{"formula": "niobium trialuminide (Al3Nb)", "sg": "No. 139", "case": "niobium atoms randomly occupying aluminum lattice sites, D022 structure, 12.0 per 100 lattice sites, or 16% of the Al sites", "xc": "GGA-PBEsol", "typical nearest-neighbour Nb–Nb separation [Å]": 2.84, "typical separation of Nb from its nearest Al neighbour [Å]": 2.74, "typical nearest-neighbour Al–Al separation [Å]": 2.74}
{"formula": "NbSi2", "sg": "P6222", "case": "antisite disorder, long-range order parameter 0.90, where 1 is ordered and 0 random", "xc": "GGA-PBEsol", "typical nearest-neighbour Nb–Nb separation [Å]": 3.20, "typical separation of Nb from its nearest Si neighbour [Å]": 2.60, "typical nearest-neighbour Si–Si separation [Å]": 2.56}